DFT results

| Formula | Case | Method | Minimum P–Hf interatomic distance in charge state -1 [Å] | Magnitude of the P displacement from its lattice site for defect charge -1 [Å] |
|---|---|---|---|---|
| monoclinic HfO$_2$ | P atom occupying an O lattice site, Wyckoff position 4e, coordinated by 3 Hf and 1 O at an average distance of 2.19 Å | DFT-HSE06 | 2.39 | 0.91 |